Zr6MnNi (I4/mmm) by DFT-r2SCAN => average volume per atom 19.6 Å^3/atom
MoCoGaC (P-3m1) by DFT-PBEsol => average volume per atom 11.6 Å^3/atom